First-principles data

Ca2ScRh5Si2 (P4/mbm); r2SCAN meta-GGA; ωp 3.61 eV; square root of the mean-square Fermi velocity 5.28 ×10⁵ m/s; λ × ρ0 20.9 ×10⁻¹⁶ Ω m²; minimum unscreened plasma frequency 2.81 eV; ωp,max 4.82 eV; ρλ along the most favorable axis 11.6 ×10⁻¹⁶ Ω m²